Calculated properties

| formula | space group | system | functional | remark | result | experimental value |
|---|---|---|---|---|---|---|
| MgMnO2 | P2_1/m, #11 | - | DFT-r2SCAN | - | lattice parameter a 7.428 Å; b-axis lattice constant 3.053 Å; unit cell dimension c 7.517 Å | - |
| chalcopyrite CdGeP2 | - | substitutional silicon on the phosphorus site (SiP), with 6.25% silicon | DFT-r2SCAN | - | lattice parameter a 5.772 Å; unit cell dimension c 10.85 Å; ⟨d⟩ from the doped site to its 4 NNs 2.490 Å; lattice volume change on a per-atom basis 0.562 % | - |
| Al2As2In3P3 | Imm2, #44 | - | DFT-r2SCAN | - | lattice parameter a 4.098 Å; b-axis lattice constant 4.109 Å; unit cell dimension c 29.08 Å | - |
| As2Ge2Te5 | P-3m1, #164 | - | r2SCAN+rVV10 | - | lattice parameter a 4.110 Å; unit cell dimension c 16.87 Å | a = 4.084, c = 17.01 Å (trigonal) |
| Ge4Si11C | Pm | - | DFT-r2SCAN | - | lattice parameter a 6.575 Å; b-axis lattice constant 3.799 Å; unit cell dimension c 12.58 Å | - |
| AuLaSSrTe2 | Cmcm, #63 | substitutional sodium on the strontium site (NaSr), 1 in every 6 substituted | DFT-r2SCAN | doubtful: the cells may differ in a second way, such as a distortion that only some of them made, so their differences needn't come from the stated change | lattice parameter a 4.501 Å; b-axis lattice constant 14.66 Å; unit cell dimension c 10.89 Å; ⟨d⟩ from the doped site to its 9 NNs 3.458 Å; lattice volume change on a per-atom basis 1.677 % | - |
| Cd2Mg2S5Zn | Cm, #8 | - | DFT-r2SCAN | - | lattice parameter a 13.34 Å; b-axis lattice constant 4.015 Å; unit cell dimension c 9.869 Å; angle between the a and c axes of the conventional cell 119.4 degrees | - |
| La3ScY12 | P4/mmm, #123 | substitutional gadolinium on the lanthanum site (GdLa) (site 2 of 2), 1 in every 6 substituted | DFT-PBEsol | - | lattice parameter a 4.987 Å; unit cell dimension c 19.94 Å; ⟨d⟩ from the doped site to its 12 NNs 3.528 Å; lattice volume change on a per-atom basis -0.501 % | - |